Calculated properties

Crystal; Space group; Functional; Result
BaVO6I; P1; r2SCAN shifted to the HSE06 gap; "refractive index at long wavelengths 2.03; electronic permittivity 4.11; refractive index at 589 nm 2.09; birefringence at long wavelengths 0.285; birefringence at 589 nm 0.330; Abbe number 21"
ScSr2Sb2; Ibam; r2SCAN+rVV10 shifted to the HSE06 gap; "refractive index at long wavelengths 3.19; electronic permittivity 10.2; refractive index at 589 nm 3.14; birefringence at long wavelengths 0.347; birefringence at 589 nm 0.250; onset of direct absorption at 1 per μm 0.76 eV"
C15H15FN2OS; Cc; r2SCAN+rVV10 shifted to the HSE06 gap; "refractive index at long wavelengths 1.84; electronic permittivity 3.38; refractive index at 589 nm 1.91; birefringence at long wavelengths 0.462; birefringence at 589 nm 0.560; Abbe number 14"
LuTlP2S6; P21; r2SCAN shifted to the HSE06 gap; "refractive index at long wavelengths 2.45; electronic permittivity 5.98; refractive index at 589 nm 2.58; birefringence at long wavelengths 0.077; birefringence at 589 nm 0.082; Abbe number 14"
C12H23PSe; P-1; r2SCAN+rVV10 shifted to the HSE06 gap; "refractive index at long wavelengths 1.72; electronic permittivity 2.96; refractive index at 589 nm 1.74; birefringence at long wavelengths 0.099; birefringence at 589 nm 0.110; Abbe number 42"
SrRb2I2Cl2; I4/mmm; r2SCAN+rVV10 shifted to the HSE06 gap; "refractive index at long wavelengths 1.70; electronic permittivity 2.88; refractive index at 589 nm 1.73; birefringence at long wavelengths 0.030; birefringence at 589 nm 0.034; Abbe number 30"
AmPbI4; C2/m; r2SCAN+rVV10 shifted to the HSE06 gap; "refractive index at long wavelengths 2.24; electronic permittivity 5.04; refractive index at 589 nm 2.50; birefringence at long wavelengths 0.113; birefringence at 589 nm 0.400; onset of direct absorption at 1 per μm 2.19 eV"
Pd3V2S8; P-3m1; r2SCAN+rVV10 shifted to the HSE06 gap; "refractive index at long wavelengths 2.97; electronic permittivity 8.81; refractive index at 589 nm 3.77; birefringence at long wavelengths 0.516; birefringence at 589 nm 1.102; onset of direct absorption at 1 per μm 2.25 eV"
CuSrSbTe3; P21/m; r2SCAN+rVV10 shifted to the HSE06 gap; "refractive index at long wavelengths 3.55; electronic permittivity 12.6; refractive index at 589 nm 4.64; birefringence at long wavelengths 0.206; birefringence at 589 nm 0.917; onset of direct absorption at 1 per μm 1.53 eV"
ordered Rb0.25K0.75TlCl2; R-3m; r2SCAN+rVV10 shifted to the HSE06 gap; "refractive index at long wavelengths 1.80; electronic permittivity 3.25; refractive index at 589 nm 1.85; birefringence at long wavelengths 0.007; birefringence at 589 nm 0.008; Abbe number 26"
SnMn2Sr2O8; C2/m; r2SCAN+U shifted to the HSE06 gap; "refractive index at long wavelengths 2.06; electronic permittivity 4.26; refractive index at 589 nm 2.14; birefringence at long wavelengths 0.145; birefringence at 589 nm 0.177; Abbe number 17"
NaBC; P-6m2; r2SCAN shifted to the HSE06 gap; "refractive index at long wavelengths 2.68; electronic permittivity 7.16; refractive index at 589 nm 3.45; birefringence at long wavelengths 0.896; birefringence at 589 nm 1.868; onset of direct absorption at 1 per μm 1.91 eV"
CuPO3; R-3; r2SCAN shifted to the HSE06 gap; "refractive index at long wavelengths 1.65; electronic permittivity 2.72; refractive index at 589 nm 1.68; birefringence at long wavelengths 0.041; birefringence at 589 nm 0.043; Abbe number 27"
CdRb3Br5; I4/mcm; r2SCAN+rVV10 shifted to the HSE06 gap; "refractive index at long wavelengths 1.73; electronic permittivity 2.99; refractive index at 589 nm 1.76; birefringence at long wavelengths 0.013; birefringence at 589 nm 0.015; Abbe number 31"
Cs2TlPCl6; Fm-3m; r2SCAN shifted to the HSE06 gap + SOC; "refractive index at long wavelengths 2.33; electronic permittivity 5.44; refractive index at 589 nm 2.65; onset of direct absorption at 1 per μm 1.20 eV; computed onset above band gap 0.17 eV; onset of direct absorption at 10 per μm 2.25 eV"
ScNiLiF6; P42nm; r2SCAN+U shifted to the HSE06 gap; "refractive index at long wavelengths 1.51; electronic permittivity 2.28; refractive index at 589 nm 1.52; birefringence at long wavelengths 0.031; birefringence at 589 nm 0.032; Abbe number 73"
SrBa2Sb2; P-3m1; r2SCAN+rVV10 shifted to the HSE06 gap; "refractive index at long wavelengths 3.01; electronic permittivity 9.06; refractive index at 589 nm 3.35; birefringence at long wavelengths 0.114; birefringence at 589 nm 0.017; onset of direct absorption at 1 per μm 1.19 eV"
CsH3PO3F; P21/c; r2SCAN+rVV10 shifted to the HSE06 gap; "refractive index at long wavelengths 1.54; electronic permittivity 2.38; refractive index at 589 nm 1.55; birefringence at long wavelengths 0.034; birefringence at 589 nm 0.034; Abbe number 77"
AlGaZnTe4; I-4; r2SCAN shifted to the HSE06 gap + SOC; "refractive index at long wavelengths 2.85; electronic permittivity 8.13; refractive index at 589 nm 3.26; birefringence at long wavelengths 0.016; birefringence at 589 nm 0.083; onset of direct absorption at 1 per μm 1.89 eV"
Co3Li2O6; Cc; r2SCAN+U shifted to the HSE06 gap; "refractive index at long wavelengths 2.41; electronic permittivity 5.83; refractive index at 589 nm 2.62; birefringence at long wavelengths 0.351; birefringence at 589 nm 0.444; onset of direct absorption at 1 per μm 2.71 eV"
BaP4O11; P21/c; r2SCAN shifted to the HSE06 gap; "refractive index at long wavelengths 1.48; electronic permittivity 2.20; refractive index at 589 nm 1.49; birefringence at long wavelengths 0.036; birefringence at 589 nm 0.037; Abbe number 77"
BaK2S12O12; P2/c; r2SCAN shifted to the HSE06 gap; "refractive index at long wavelengths 1.81; electronic permittivity 3.26; refractive index at 589 nm 1.85; birefringence at long wavelengths 0.134; birefringence at 589 nm 0.164; Abbe number 24"
ZnInAlTe4; I-4; r2SCAN+rVV10 shifted to the HSE06 gap; "refractive index at long wavelengths 2.81; electronic permittivity 7.92; refractive index at 589 nm 3.25; birefringence at long wavelengths 0.005; birefringence at 589 nm 0.061; onset of direct absorption at 1 per μm 2.01 eV"
CsRbSiTeSe2; C2/m; r2SCAN+rVV10 shifted to the HSE06 gap; "refractive index at long wavelengths 2.08; electronic permittivity 4.34; refractive index at 589 nm 2.19; birefringence at long wavelengths 0.192; birefringence at 589 nm 0.257; onset of direct absorption at 1 per μm 2.98 eV"
EuAlH5; P212121; r2SCAN shifted to the HSE06 gap; "refractive index at long wavelengths 2.23; electronic permittivity 4.97; refractive index at 589 nm 2.46; birefringence at long wavelengths 0.003; birefringence at 589 nm 0.081; onset of direct absorption at 1 per μm 2.33 eV"
CrMg2BaN4; Pmn21; r2SCAN shifted to the HSE06 gap; "refractive index at long wavelengths 2.48; electronic permittivity 6.13; refractive index at 589 nm 2.70; birefringence at long wavelengths 0.037; birefringence at 589 nm 0.048; onset of direct absorption at 1 per μm 2.76 eV"
CdRb2Br2Cl2; I4/mmm; r2SCAN+rVV10 shifted to the HSE06 gap; "refractive index at long wavelengths 1.72; electronic permittivity 2.96; refractive index at 589 nm 1.75; birefringence at long wavelengths 0.030; birefringence at 589 nm 0.035; Abbe number 32"
Li2NaSbCl8; P-1; r2SCAN+rVV10 shifted to the HSE06 gap; "refractive index at long wavelengths 1.78; electronic permittivity 3.19; refractive index at 589 nm 1.90; birefringence at long wavelengths 0.120; birefringence at 589 nm 0.269; onset of direct absorption at 1 per μm 2.49 eV"
PmP3O9; Cc; r2SCAN shifted to the HSE06 gap; "refractive index at long wavelengths 1.55; electronic permittivity 2.40; refractive index at 589 nm 1.56; birefringence at long wavelengths 0.015; birefringence at 589 nm 0.016; Abbe number 73"
PbAcO2F; P21/m; r2SCAN shifted to the HSE06 gap; "refractive index at long wavelengths 1.93; electronic permittivity 3.72; refractive index at 589 nm 1.99; birefringence at long wavelengths 0.070; birefringence at 589 nm 0.074; Abbe number 22"
Ba3Sr3Bi2N2; P63/mmc; r2SCAN+rVV10 shifted to the HSE06 gap; "refractive index at long wavelengths 2.99; electronic permittivity 8.91; refractive index at 589 nm 3.58; birefringence at long wavelengths 0.017; birefringence at 589 nm 0.121; onset of direct absorption at 1 per μm 1.45 eV"
CuCs2F6; I4/mmm; r2SCAN shifted to the HSE06 gap; "refractive index at long wavelengths 1.64; electronic permittivity 2.70; refractive index at 589 nm 1.81; birefringence at long wavelengths 0.022; birefringence at 589 nm 0.114; onset of direct absorption at 1 per μm 2.07 eV"